Calculated properties

Formula	Case	Functional	Remark	Largest depth attained by N along the inward normal from the uppermost host atom (negative above it) [Å]	Projectile–N distance of closest approach [Å]	Projectile–Si distance of closest approach [Å]	Peak recoil kinetic energy of any single Si atom in the slab [eV]	Peak recoil kinetic energy of any single N atom in the slab [eV]
restructured bare β-Si₃N₄(0001) surface	one impact of a neutral 25 eV N atom, impacting along the normal, with in-plane distances of 1.78 Å from N (0.8 Å below the surface top) and 0.46 Å from Si (1.9 Å below the surface top), at 0 K	r²SCAN molecular dynamics	one trajectory, not a mean	0.94	1.10	1.16	11.96	6.63